With HSE06, we obtain for Ca2TeSO8 (space group #115) a theoretical bandgap energy of 5.15 eV.
With r²SCAN, we obtain for La5As4P (space group #166) (remark: doubtful: the gap is so narrow that the bands may be crossed or inverted) a theoretical bandgap energy of 0.06 eV.
Calculations on Hf2N2Se (space group #194) (under biaxial strain of +1.6% in the (0001) plane, other dimensions fixed) with PBEsol yield a theoretical bandgap energy of 0.61 eV.
Calculations on GaAl4P4As (space group #160) (lattice parameters set to GaAl4P4Sb values) with PBEsol yield a theoretical bandgap energy of 1.32 eV.
Calculations on BaSr2CaHf2Ti2O12 (space group #160) with DD-RSH-CAM yield a theoretical bandgap energy of 5.20 eV.
With r2SCAN+SOC, we obtain for Y5Ti3N8 (space group R-3m) (-1.6% uniaxial strain along [1-100]) a theoretical bandgap energy of 0.00 eV.
With BEEF-vdW, we obtain for the Ti-Ni-Cd compound TiNi4Cd3 (space group #139) a theoretical bandgap energy of 0.00 eV.
With B1WC, we obtain for C2HgN2Se2 (space group #12) (P = 2 GPa) a theoretical bandgap energy of 2.79 eV.
With r2SCAN+D3(BJ), we obtain for rhombohedral Se (space group #148) (P = 4.5 GPa) (remark: doubtful: two programs disagree under rev-vdW-DF2) a theoretical bandgap energy of 1.18 eV. In experiments on Se (rhombohedral (Se6 rings), R-3) at ambient pressure, the band gap is 1.9 eV.
With r²SCAN, we obtain for the Nb-Mn-Ag compound Nb3Mn2Ag (space group #123) a theoretical bandgap energy of 0.00 eV.
With GW (G0W0@r2SCAN), we obtain for a sheet of hafnium zirconium titanium selenide HfZrTi2Se8 a theoretical bandgap energy of 0.98 eV.
Calculations on Sn2Ge2SeTe3 (space group #8) ([010], [001] shear strain component = +3%) with GLLB-SC yield a theoretical bandgap energy of 0.70 eV.